Calculated properties

HSE06 hybrid DFT run on monoclinic hafnium oxide, defect pair of a Nb atom occupying a Hf lattice site and a missing O atom (NbHf–VO), charge -1, spin 1, on the O site with 4 Hf at a mean 2.20 Å, about C1 symmetry, nucleus: Hf with 6 O at 2.07 to 2.20 Å, 3.27 Å from the atom with the most spin (remark: hardly checked against measurements for such a metal; the isotropic part lacks core polarization) finished: isotropic component of the ¹⁷⁷Hf hyperfine tensor = -10.3 MHz, axial part (A∥ − A_iso)/2 of the ¹⁷⁷Hf hyperfine tensor = 1.15 MHz